{"formula": "bare Mo(110)", "case": "reaction HCOOH → O2CH* + H* (by O-H scission), 1.12 nm² cell", "xc": "RPBE//r2SCAN+rVV10", "remark": "not checked against measurements", "annealed-surface reaction energy, separated reactants to adsorbed products [eV]": -1.75}
{"formula": "SiN(C(CH₃)(NCH₃))(CH₃)* + H* formation from SiHN(C(CH₃)(NCH₃))(CH₃)* on a (10-15)-oriented Ru surface", "xc": "r2SCAN+rVV10//rev-vdW-DF2", "remark": "not checked against measurements", "reaction energy relative to isolated adsorbed species, without coadsorbate interactions [eV]": -0.64}